| compound | space group | system | method | remark | result |
|---|---|---|---|---|---|
| CoPt2Pd | R-3m | - | PBEsol | - | lowest optical-branch frequency at the BZ center (negative for an imaginary mode) 62.51 cm⁻¹ |
| ZnPS3 | - | neutral S vacancy (site 2 of 3) in a sheet, 30-atom cell, from the pure elements | mBEEF | doubtful: it includes the strain energy of another functional's geometry | defect formation enthalpy ΔHf 1.46 eV |
| AuCuO2 (10-10) | P6_3/mmc, no. 194 | 5.2 Å thick layer | r2SCAN | - | electron work function 6.03 eV |
| Sc4Ru2NiGa | R-3m | neutral Ga vacancy, 32-atom cell, from the pure elements | HSE06 | doubtful: it includes the strain energy of another functional's geometry | defect formation enthalpy ΔHf 1.83 eV |
| NaSrAs | F-43m | (110) surface, 7.6 Å film | PBEsol | - | electron affinity 2.93 eV |
| Ta2NiF12 | P-1, no. 2 | - | r2SCAN | doubtful: it includes the strain energy of another functional's geometry | formation enthalpy -3.26 eV atom⁻¹ |
| BaLi2As2 (1 0 0) | I4/mmm, no. 139 | 9.0 Å thick layer | r2SCAN | - | surface energy σ 0.85 J/m^2 |
| Ti2RhPdGa2 | P-6m2 | neutral Ga vacancy (next to 3 Pd, 2 Rh and 6 Ti), 36-atom cell | r2SCAN | - | average DOS within approximately ±0.4 eV of the Fermi level 0.583 states/eV per atom |
| Sr2CeO4 | Pbam | Na substituting for Sr, 1 in 8 | HSE06 | - | total spin magnetic moment of the cell 0.993 μB |
| NiPd5 (1 1 0) | P4/mmm, no. 123 | 3.8 Å thick layer | LDA | doubtful: it includes the strain energy of another functional's geometry | surface energy σ 2.33 J/m^2 |
| HfZrIr2Sb2 | P-42m | - | r2SCAN | - | average DOS within approximately ±0.4 eV of the Fermi level 0.227 states/eV per atom; polycrystalline shear modulus in the Voigt-Reuss-Hill approximation 69.03 GPa; Young's modulus E in the Hill approximation 179.9 GPa; single-crystal elastic constant C11 254.4 GPa; single-crystal elastic constant C12 103.3 GPa; single-crystal elastic constant C13 102.8 GPa |
| Ga2Se5 | C2/m, no. 12 | 2D sheet, 1 monolayer | HSE12s | - | electron affinity 3.73 eV |